With optB86b-vdW on r²SCAN geometries, we obtain for interstitial iron (Fe_{i}) diffusion in Ni3Si [Pm-3m, No. 221] (remark: not checked against measurements) a migration barrier within the (001) plane of 0.28 eV, an E_m (3D) of 1.22 eV, a formation energy of the highest transition state for Fe migration, referenced to bulk Fe of 4.14 eV, a ΔE (true interstitial − most stable form, on a host atom's site) of 0.13 eV and a migration barrier for purely interstitial diffusion, without occupying a host lattice site of 0.99 eV.
With optB86b-vdW on r²SCAN geometries, we obtain for vacancy-mediated manganese diffusion in RuSi [Pm-3m, No. 221] (replacing silicon, with a silicon-site vacancy as its partner) (remark: not checked against measurements; activation energies built on it missed their lab check) an E_m (3D) of 3.02 eV and an energy of the highest solute–vacancy exchange transition state above the lowest-energy solute–vacancy pair of 3.02 eV.
Calculations on vacancy-mediated cadmium diffusion in AlRu [Pm-3m, No. 221] (replacing ruthenium, with a ruthenium-site vacancy as its partner) with optB86b-vdW on r²SCAN geometries (remark: not checked against measurements; an upper bound; activation energies built on it missed their lab check) yield an E_m (3D) of 2.33 eV and an energy of the highest solute–vacancy exchange transition state above the lowest-energy solute–vacancy pair of 1.63 eV.
With RPBE on r²SCAN geometries, we obtain for vacancy-mediated indium diffusion in RhSi [Pnma, No. 62] (substitutional on the Si site, paired with a Si vacancy, b < a < c setting) (remark: not checked against measurements; activation energies built on it missed their lab check) an E_m along [010] of 1.26 eV, an E_m (3D), upper bound of 2.32 eV and an energy of the highest solute–vacancy exchange transition state above the lowest-energy solute–vacancy pair of 0.57 eV.
With DFT-HSE06, we obtain for interstitial ruthenium (Ru_{i}) diffusion in anatase O2Ti [I41/amd, No. 141] (path: the lowest for long-range travel, charge +2) (remark: not checked against measurements) a migration energy barrier of 1.70 eV, a migration volume (positive if pressure raises the barrier) of 0.5 Å^3, a ∂E_m/∂ε_biax in the (001) plane, tensile strain positive of -39 meV/%, a (∂E_m/∂ε)_min over orientations, uniaxial stress along [100], tension positive of -78 meV/% and an upper limit over orientations of the slope of hopping barrier versus tensile strain, uniaxial loading along [100] of 46 meV/%.
Calculations on vacancy-mediated silicon diffusion in N2TaTi [I41/amd, No. 141] (ordered alloy, substitutional on the N site, paired with a N vacancy) with DFT-r2SCAN (remark: not checked against measurements; activation energies built on it missed their lab check) yield a migration barrier within the (001) plane of 2.62 eV, an E_m (3D), upper bound of 2.65 eV and an energy of the highest solute–vacancy exchange transition state above the lowest-energy solute–vacancy pair of 2.56 eV.
With RPBE+D4, we obtain for diffusion of the Co vacancy along the coincidence interface of B20 CoSi(001) with two sheets of graphene (4:15 surface unit cell match, twist angle 15°, graphene strain 0.8% and -3%) (remark: the same calculation in r2SCAN missed its lab check; an idealized interface; not relaxed in its magnetic state; its electronic state is unsure; its dispersion energy is unsure; the interface was relaxed in a higher electronic state) an E_m along [100] of 2.09 eV.
With RPBE on r²SCAN geometries, we obtain for interstitial chromium (Cr_{i}) diffusion in CTa2 [P-3m1, No. 164] (remark: not checked against measurements) a migration barrier within the (001) plane of 2.88 eV, an E_m (3D), upper bound of 4.01 eV and a formation energy of the highest transition state for Cr migration, referenced to bulk Cr of 7.83 eV.